According to r2SCAN+rVV10, a gain peak (mostly the antisymmetric stretch of H bonded to two Si) in the infrared difference spectrum (after less before, reacting groups only, field normal to the surface, 20 cm-1 line width) of the step Si2H6(g) → Si2H5* + H* (at the two atoms of one dimer (bare Si and bare Si)) on clean Si(001)-2×1 (2.4 nm² cell) (remark: the product may have lower forms) has a harmonic wavenumber of 1786 cm-1.
At the r2SCAN+rVV10 level, the band of the scissor of NH2 bonded to Si (the higher in wavenumber of 2 such; 4 modes per cell) on SiO2(101) (α-cristobalite, 4.9 NH2/nm²) (1.6 nm² cell) (remark: such values missed their lab check in r2SCAN+rVV10; one of several forms of this termination) shows a harmonic wavenumber (intensity-weighted mean) of 1597 cm-1 and a harmonic wavenumber with D in place of H of 1195 cm-1.